crystal; symmetry; case; method; result
wurtzite Si0.5Ge0.5; P6_3mc, No. 186; +2.4% uniaxial strain along [11-20], other dimensions held; Tersoff (force field); "ΔE vs. the undeformed cell 6.227 meV per atom; uniaxial normal stress (compression negative) 3.850 GPa"
NaGa4; I4/mmm, No. 139; +1% uniaxial strain along [001], other dimensions held; PET-OMat-S (machine-learned potential); "ΔE vs. the undeformed cell 0.583 meV per atom; uniaxial normal stress (compression negative) 0.902 GPa"
In2AlGaO6; Cm; -3% biaxial strain in the (100) plane; PBEsol; "ΔE vs. the undeformed cell 17.83 meV per atom; half-trace of the in-plane stress tensor (compression negative) -7.725 GPa"
NaCl-type InSb; -; +1% uniaxial strain along [111], other dimensions held; PET-MAD-S 1.6 (machine-learned potential); "ΔE vs. the undeformed cell 0.584 meV per atom; uniaxial normal stress (compression negative) 0.689 GPa"
SnSiGe2; Cm; +1% biaxial strain in the (001) plane; GFN1-xTB (tight binding); "ΔE vs. the undeformed cell 1.654 meV per atom; half-trace of the in-plane stress tensor (compression negative) 1.052 GPa"
MoSn2; P6_222, No. 180; -1.6% biaxial strain in the (0001) plane; PBE; "ΔE vs. the undeformed cell 7.703 meV per atom; half-trace of the in-plane stress tensor (compression negative) -4.018 GPa"
Ta3WMo4N4; P4mm, No. 99; +0.75% biaxial strain in the (001) plane; PET-MAD-S 1.6 (machine-learned potential); "ΔE vs. the undeformed cell 2.356 meV per atom; half-trace of the in-plane stress tensor (compression negative) 4.047 GPa"
ordered Ge0.5Si4.5C; P3m1, No. 156; +1.5% biaxial strain in the (0001) plane; PET-MAD-S 1.6 (machine-learned potential); "ΔE vs. the undeformed cell 4.610 meV per atom; half-trace of the in-plane stress tensor (compression negative) 2.841 GPa"
Ge3Si3N8; P-6; +2% uniaxial strain along [0001]; PBE; "ΔE vs. the undeformed cell 5.539 meV per atom; uniaxial normal stress (compression negative) 7.849 GPa"
W3Mn3B4; Amm2, No. 38; +3% uniaxial strain along [001], other dimensions held; MACE-MPA-0 (machine-learned potential); "ΔE vs. the undeformed cell 10.81 meV per atom; uniaxial normal stress (compression negative) 11.16 GPa"
ordered Sn0.2Ge0.4Si0.4; Cm, No. 8; +1.5% biaxial strain in the (001) plane, other dimensions held; SevenNet-0 (machine-learned potential); "ΔE vs. the undeformed cell 4.174 meV per atom; half-trace of the in-plane stress tensor (compression negative) 1.768 GPa"
tetragonal LaVO4; -; +3% biaxial strain in the (100) plane; PBEsol; "ΔE vs. the undeformed cell 21.11 meV per atom; half-trace of the in-plane stress tensor (compression negative) 7.240 GPa"
In6WO12; R-3, No. 148; -1% uniaxial strain along [1-100]; r2SCAN; "ΔE vs. the undeformed cell 0.688 meV per atom; uniaxial normal stress (compression negative) -1.581 GPa"
HfTaMoC3; C2/c; -1% uniaxial strain along [010]; PET-MAD-S 1.6 (machine-learned potential); "ΔE vs. the undeformed cell 1.026 meV per atom; uniaxial normal stress (compression negative) -2.988 GPa"
ordered Ta0.5Nb0.5N; P-6m2, No. 187; +5.4% shear strain between [1-100] and [0001]; PET-OMAD-S (machine-learned potential); "ΔE vs. the undeformed cell 18.23 meV per atom; shear stress 10.26 GPa"
In3GaSbP3; R3m; -0.5% biaxial strain in the (0001) plane; PET-OMAD-S (machine-learned potential); "ΔE vs. the undeformed cell 0.471 meV per atom; half-trace of the in-plane stress tensor (compression negative) -0.578 GPa"